Simulation summary

- tetragonal Ti2Rh (I4/mmm, tetragonal), P = 10 GPa: HSE06 D(E) averaged from about 0.2 eV below to about 0.2 eV above E_F 0.299 states/eV per atom, average Fermi velocity 6.012 10⁵ m/s
- tetragonal BaLaFeRuO6 (I-4, tetragonal): MACE-MPA-0 (machine-learned potential) lowest zone-center optical phonon frequency (negative if imaginary) -74.61 cm-1
- orthorhombic ordered In0.6Ga0.4P0.6Sb0.4 (Imm2, orthorhombic), at the lattice parameters of In3Ga2As3Sb2: r2SCAN average nearest-neighbor distance 2.612 Å, mean P-site bond distance (CN = 4) 2.569 Å
- trigonal ordered Sn0.5Si0.5O2 (P321, trigonal): PBEsol hole conductivity effective mass (directional harmonic mean) 1.414 m_0, energy relative to the ordered P63 structure 1.206 meV/atom
- Ba2ZrHfO6 (P4/mmm): PBEsol (remark: doubtful) hole conductivity effective mass (directional harmonic mean) 1.208 m_0
- trigonal CrIrGa (P3m1, trigonal): PBEsol+DMFT maximum dynamically screened moment of a d shell in the paramagnetic state 3.407 μ_B, largest instantaneous d-electron local moment 3.656 μ_B
- tetragonal HfIr8 (I4/mmm, tetragonal): SG4 D(E) averaged from about 0.2 eV below to about 0.2 eV above E_F 1.075 states/eV per atom
- monoclinic HfZrB (P2/m, monoclinic), +0.8% equibiaxial strain in (001): r2SCAN unit-cell edge length a 5.561 Å, b lattice parameter 3.206 Å, lattice constant c 11.43 Å, theoretical density 9.265 g/cm^3, average nearest-neighbor distance 2.482 Å, d_min(Zr–first shell) 2.525 Å
- monoclinic C14H8Se2 (P2_1/c, monoclinic): PBEsol+D3(BJ) computed min. direct gap 2.323 eV
- monoclinic ordered In0.6Sc0.4N (C2/m, monoclinic): HSE06 computed energy gap 2.40 eV
- monoclinic Hf2Nb2B3 (C2/m, monoclinic): r2SCAN d_min(B–first shell) 2.241 Å, longest B–X distance (X = first-shell neighbor) 2.424 Å
- B2 strontium selenide: r2SCAN hole conductivity effective mass (directional harmonic mean) 0.367 m_0
- rhombohedral BeMg3S2Se2 (R3m, rhombohedral): HSE06 computed min. direct gap 3.575 eV
- C16 Al2Cu: N12-SX computed energy gap 0.00 eV; vs lab value: band gap 0 eV (Al2Cu type, a metal, no gap)
- trigonal VMo3S7Se (P3m1, trigonal), at the lattice parameters of TaMo3S7Se: SOGGA D(E) averaged from about 0.4 eV below to about 0.4 eV above E_F 0.167 states/eV per atom, spin polarization around the Fermi energy -20.01 %, maximum site-projected spin moment 0.689 μ_B
- trigonal Hf2VS5Te (P3m1, trigonal): PBEsol+SOC D(E) averaged from about 0.2 eV below to about 0.2 eV above E_F 0.378 states/eV per atom, maximum site-projected spin moment 1.251 μ_B, max. abs. orbital moment on a single atom 0.022 μ_B
- LaYScAlO6 (R3), -1.5% uniaxial strain along [11-20]: r2SCAN cell volume per atom 12.3 Å^3/atom
- monoclinic ordered SnS0.5Se0.125Te0.375 (C2/m, monoclinic), -2% strain applied along the [001] axis: r2SCAN cell volume per atom 27.4 Å^3/atom
- tetragonal Pt5CoAl4 (P4/mmm, tetragonal): vdW-DF-C09 D(E) averaged from about 0.2 eV below to about 0.2 eV above E_F 0.724 states/eV per atom, spin polarization around the Fermi energy -45.22 %, maximum site-projected spin moment 1.772 μ_B
- monoclinic ScBi2SeS3Cl (Cm, monoclinic), -0.75% equibiaxial strain in (001): r2SCAN (remark: doubtful: a label or description may not fit the structure that was computed) strain energy 1.246 meV/atom, ⟨σ_∥⟩ (tension positive) -0.871 GPa
- stannite Cu2HgSnTe4, +2.4% strain applied along the [001] axis: PBEsol cell volume per atom 29.7 Å^3/atom
- monoclinic Fe3Pt2Ni (C2/m, monoclinic), P = 3 GPa: PBEsol+DMFT maximum dynamically screened moment of a d shell in the paramagnetic state 2.407 μ_B, largest instantaneous d-electron local moment 2.697 μ_B
- rhombohedral ordered Mg0.25Cd0.25Hg0.5S (R3m, rhombohedral): PBEsol lowest zone-center optical phonon frequency (negative if imaginary) 23.00 cm-1
- ScTiPbN (P63mc): r2SCAN+SOC cell volume per atom 16.1 Å^3/atom
- TlSe-type In0.5Ga0.5Se, +2.4% strain applied along the [110] axis: PET-OMAD-S (machine-learned potential) cell volume per atom 24.9 Å^3/atom
- trigonal NbRh2Cu3Al2 (P3m1, trigonal): HSE06 computed energy gap 0.00 eV
- Ag2CdSiS2Se2 (C2), +1.6% biaxial strain in the (001) plane: HSE06 computed energy gap 1.73 eV
- orthorhombic ScHfNO2 (Imma, orthorhombic), P = 2.5 GPa: PBEsol hole conductivity effective mass (directional harmonic mean) 0.289 m_0
- LiYbSe2 (R-3m), on the lattice of LiYbS2: r2SCAN (remark: 4f levels left out) hole conductivity effective mass (directional harmonic mean) 0.501 m_0
- trigonal Ga2B2N3As (P3m1, trigonal), P = 2 GPa: r2SCAN+rVV10 cell volume per atom 12.0 Å^3/atom
- tetragonal FeCo2Ga3 (P4/mmm, tetragonal), +3% equibiaxial strain in (001): LDA computed energy gap 0.00 eV
- cubic Ba2SrScO6 (Fm-3m, cubic), P = 2 GPa: r2SCAN D(E) averaged from about 0.2 eV below to about 0.2 eV above E_F 1.550 states/eV per atom